DFT results

crystal	symmetry	theory	remark	result
AgLaPt	P4/nmm, tetragonal	GGA-PBEsol	-	density of states within about 0.2 eV of the Fermi energy 0.433 states/eV per atom; Voigt–Reuss–Hill shear modulus 37.82 GPa; E_VRH 100.7 GPa; elastic stiffness coefficient c11 141.7 GPa; elastic stiffness coefficient c12 92.07 GPa; elastic stiffness coefficient c13 70.71 GPa
Al3Si	Pm-3m, cubic	r2SCAN+D3(BJ)	doubtful	density of states within about 0.2 eV of the Fermi energy 0.398 states/eV per atom; mean Fermi velocity ⟨v_F⟩ 10.45 10⁵ m/s
Zr2Au3	P4/nmm, tetragonal	HSE06 hybrid DFT	-	density of states within about 0.2 eV of the Fermi energy 0.305 states/eV per atom
Mg6Zn2N	P4/mmm	vdW-DF	-	density of states within about 0.2 eV of the Fermi energy 0.283 states/eV per atom